- γ-GeSi$_{2}$N$_{4}$: DFT (r2SCAN) mass density 5.00 g/cm3, E$_{compound}$ − E$_{competing}$ phases 99 meV per atom, E$_{coh}$ 5.42 eV atom⁻¹
- triclinic vanadium sulfide (V$_{7}$S$_{13}$) (P$\bar{1}$): r2SCAN+rVV10 highest magnetic moment on any atom 1.79 μ_B, μ$_{0M}$ 0.39 T, energy change from FM to the most stable non-FM ordering 5 meV per magnetic atom
- CaMgTe2 (P-3m1): hybrid DFT (HSE06) calculated minimum direct band gap 3.16 eV
- triclinic Ca$_{12}$Te$_{4}$O$_{25}$ (P1): DFT (r2SCAN) E$_{ST}$(h⁺) 1.20 eV, position of the hole polaron level relative to the valence band edge 2.49 eV
- tetragonal W$_{2}$NiRu intermetallic (I4/mmm), (112) surface, no spin: DFT (r2SCAN) surface energy per unit area 2.90 J/m^2
- rhombohedral ordered Ba$_{0.5}$Ca$_{0.5}$Te (R$\bar{3}$m): r2SCAN+rVV10 net spin moment 0.00 μB/atom
- monoclinic calcium nickel hafnium oxide (Ca$_{2}$NiHfO$_{6}$) (P2$_{1}$/c), (11$\bar{2}$) surface, no spin: DFT (r2SCAN) surface energy per unit area 1.65 J/m^2
- orthorhombic titanium nickel silicide (Ti$_{3}$Ni$_{2}$Si$_{3}$) (Cmcm): DFT (r2SCAN) average vacancy-set energy 1.89 eV